First-principles data

Compound & Symmetry & System & Method & Remark & Result \\
\hline
intermetallic TiV$_{2}$Ru & F$\bar{4}$3m, no. 216 & at p = 3 GPa & DFT-HSE06 & - & average DOS within approximately ±0.2 eV of the Fermi level 0.935 states/eV per atom; average electron speed at the Fermi level 4.505 10⁵ m/s \\
zirconium rhodium arsenide ZrRhAs & F$\bar{4}$3m, no. 216 & - & DFT-r2SCAN & - & cell parameter a 6.072 Å; ρ 7.982 g/cm^3; average nearest-neighbor distance ⟨d$_{NN}$⟩ 2.629 Å; avg. distance from As to its 4 NNs 2.629 Å \\
Hf$_{3}$Ge$_{3}$N$_{8}$ & R$\bar{3}$m, no. 166 & -3% (11$\bar{2}$0) biaxial strain & OFR2 & - & mean atomic volume 11.3 Å³ per atom \\
intermetallic Au$_{2}$AgAl & R$\bar{3}$m, no. 166 & - & r2SCAN+D3(BJ) & - & ρλ figure of merit for basal-plane transport 13.68 10⁻¹⁶ Ω m²; c-axis resistivity–mean free path product 14.72 10⁻¹⁶ Ω m² \\
cubic antiperovskite Ca$_{3}$GeO & Pm$\bar{3}$m, no. 221 & uniaxially strained by -0.75% along [001] & DFT-HSE06 & - & lowest ω$_{opt}$(Γ) (< 0 if imaginary) 106.7 1/cm \\
Cs$_{4}$K$_{2}$Rb$_{2}$Se$_{3}$S & Fmm2, no. 42 & - & HISS & - & mean atomic volume 44.3 Å³ per atom \\
cerium copper oxide Ce$_{2}$CuO$_{4}$ & Cmce, no. 64 & - & DFT-PBEsol & - & theoretical electronic band gap 0.00 eV \\
intermetallic MgCu$_{2}$Zn$_{3}$ & Cmmm, no. 65 & - & HSEsol & - & average DOS within approximately ±0.4 eV of the Fermi level 0.238 states/eV per atom \\
SrZnOTe & P6$_{3}$mc, no. 186 & - & HISS & - & mean atomic volume 23.4 Å³ per atom \\
potassium aluminum hydride K$_{2}$AlH$_{5}$ & P4/mmm, no. 123 & - & DFT-PBEsol & - & C$_{13}$ 11.33 GPa; C$_{33}$ 68.08 GPa; C$_{44}$ 17.26 GPa; VRH Poisson's ratio 0.205; longitudinal sound speed in the polycrystalline material 5.314 km s⁻¹; transverse wave speed c$_{T}$ in a polycrystalline solid 3.237 km s⁻¹ \\
zirconium platinum germanide ZrPtGe & F$\bar{4}$3m, no. 216 & - & LDA (VWN)+SOC & - & theoretical minimum direct band gap 1.545 eV \\
BaMn2BiAs & I4mm & - & DFT-r2SCAN & not the ground state; doubtful: it relaxed to a cell whose proportions differ from the given one's by over 8% & transverse wave speed c$_{T}$ in a polycrystalline solid 1.725 km s⁻¹; Θ$_{D}$ (elastic) 190.6 K \\